Simulation summary

orthorhombic TiNbGe<sub>4</sub> (F222), at 10 GPa by r2SCAN => calculated band gap E<sub>g</sub> 0.00 eV